gas-phase dissociative ionization e⁻ + Zr(OMe) → Zr⁺ + OCH3 + 2 e⁻ by CCSD(T)//ωB97X-D3(BJ) (remark: not checked against measurements; an atom's spin-orbit lowering may be too small) => thermochemical threshold energy at 0 K 11.57 eV
gas-phase dissociative electron attachment e⁻ + SiH(OEt)2 → SiH(OEt) + OEt⁻ by ωB97M-V//ωB97X-D3(BJ) (remark: not checked against measurements) => thermochemical threshold energy at 0 K 1.56 eV
the gas-phase ion-pair formation e⁻ + BH(AsH3) → BH⁻ + AsH3⁺ + e⁻ by r2SCAN-D4//ωB97X-D3(BJ) (remark: not checked against measurements; a ground state's spin is unsure; a species has a lower, rearranged form; the neutral has a lower form) => thermochemical threshold energy at 0 K 10.24 eV
gas-phase dissociative ionization e⁻ + SnMe(CF3) → Sn(CF3) + CH3⁺ + 2 e⁻ by PBE0-D3(BJ)//ωB97X-D3(BJ) (remark: not checked against measurements) => thermochemical threshold energy at 0 K 12.35 eV